Q: What does transition-state theory on optB88-vdW//r²SCAN+rVV10 (no better than guessing on published processes) give for the initial uptake of (cyclopentadienyl)tris(dimethylamido)hafnium after the inhibitor methanesulfonic acid (100 Pa; a full layer wherever it stays) on pair of bare Cu(111) and, as its reference, amorphous SiO2 with 4.1 OH/nm² (precursor at 10 Pa) (remark: r2SCAN+rVV10 missed its lab check on sticking probabilities; first steps on ideal surfaces, not a film's selectivity; one patch of a glass that a learned potential made; the limits are for a further step that takes 1 s or no time; the slab has a lower form; this approach missed its lab check on selectivity; uptake on Cu(111) is rough; uptake on SiO2 is rough)?
A: The lower limit of log10 of the uptake-rate ratio Cu(111)/SiO2 at 150 °C is -1.6, the lower limit of log10 of the uptake-rate ratio Cu(111)/SiO2 at 250 °C is -0.8, the upper estimate of log10 of the uptake rate on Cu(111) relative to SiO2 at 150 °C is 8.8 and the upper estimate of log10 of the uptake rate on Cu(111) relative to SiO2 at 250 °C is 7.6.